Computed values

[HSE] BiGd4SbO4 (space group P4/mmm), periodic 1/1 multilayer: E_f = -2.75 eV atom⁻¹
[RPA@r2SCAN] intermetallic TiAu2 (space group P6/mmm): E_f = -0.28 eV atom⁻¹
[SOGGA] cesium lanthanum cadmium sulfide (CsLaCdS3) (space group Cmcm): E_f = -1.45 eV atom⁻¹
[r2SCAN+D3(BJ)-ATM] Ag4SbBi (space group F-43m): E_f = 0.14 eV atom⁻¹
[BEEF-vdW] Sc2Pt2Pd2ZnCd (space group P-4m2), 2 + 2 superlattice: E_f = -0.82 eV atom⁻¹
[r2SCAN-L] Ni2ZrSiGe (space group I4mm), periodic 1/1 multilayer (remark: doubtful: it includes the strain energy of another functional's geometry): E_f = -0.64 eV atom⁻¹
[PET-MAD-S 1.6+D3(BJ) (machine-learned potential)] HfRb2F4Br2 (space group C2/m): E_f = -3.18 eV atom⁻¹
[MACE-MPA-0 (machine-learned potential)] intermetallic Sc2CoNiZn2 (space group Pmma), periodic 1/1 multilayer: E_f = -0.36 eV atom⁻¹
[MACE-MPA-0 (machine-learned potential)] Rb2KCu3AsP (space group R3m): E_f = -0.27 eV atom⁻¹
[r2SCAN-L] PbCaLi4P2H2 (space group C2/m), periodic 2/2 multilayer (remark: doubtful: it includes the strain energy of another functional's geometry): E_f = -0.57 eV atom⁻¹
[LDA] ordered PtPdSi0.5Ge0.5 (space group P4mm), periodic 1/1 multilayer (remark: doubtful: it includes the strain energy of another functional's geometry): E_f = -0.52 eV atom⁻¹
[SevenNet-l3i5 (machine-learned potential)] InSe (space group Pnnm): E_f = -0.48 eV atom⁻¹ [experiment: InSe (phase not stated): formation enthalpy -28 kcal/mol (298 K)]
[MACE-MPA-0 (machine-learned potential)] intermetallic Ba2Mg4CoPt (space group C2/m), periodic 2/2 multilayer: E_f = -0.23 eV atom⁻¹
[SevenNet-l3i5 (machine-learned potential)] intermetallic NbCuNi (space group Imma), periodic 1/1 multilayer: E_f = -0.07 eV atom⁻¹
[LAK] intermetallic Y2AuMg (space group Fm-3m) (remark: doubtful: it includes the strain energy of another functional's geometry): E_f = -0.43 eV atom⁻¹
[SCAN+rVV10] Sb3TeS (space group P2/c), periodic 2/2 multilayer (remark: doubtful: it includes the strain energy of another functional's geometry): E_f = -0.06 eV atom⁻¹